{"formula": "Ta", "sg": "Im-3m", "case": "substitutional Bi (Ta site) at the mixed-character 1/2⟨111⟩ dislocation with 71° between line and Burgers vector, b = 1/2⟨111⟩, line direction ⟨111⟩, slip plane (110), defect spacing of 8.5 Å along the line", "xc": "DFT-PBEsol", "bulk value of the shortest Bi bond length [Å]": 2.90, "Lowdin charge of Bi, bulk [e]": 0.00}